We ran B2GP-PLYP-D3(BJ)//ωB97X-D3(BJ) on the gas-phase dissociative ionization e⁻ + WCl5(NEtMe) → WCl5⁺ + NEtMe + 2 e⁻ (remark: not checked against measurements) and found that its thermodynamic energy threshold E_thr at 0 K is 10.97 eV.